Simulation summary

At the r²SCAN level, a Ga atom (bonded to 4 O at 1.80 to 1.92 Å) in a-Ga-Zn-O (cation ratio Ga:Zn = 5:1) (undefected host, quenched structure no. 5) (remark: such values missed their lab check; a learned potential made the glass) shows a quadrupole coupling C_Q of ⁷¹Ga of 18.5 MHz and a field-gradient asymmetry η of 0.81.